First-principles data

Compound & Symmetry & Case & Method & Result \\
\hline
AlInNa$_{2}$Se$_{3}$S & #1 & - & r2SCAN+SOC & hole mass (harmonic mean over directions) 0.668 m_e; energy of mixing from Na2InAlSe4 and Na2InAlS4 in the I-4 structure 1.074 meV/atom \\
CaReBr5Cl & P1 & on the lattice of CaMnBr5Cl & HSE06 & magnetic moment 0.4 μB per atom \\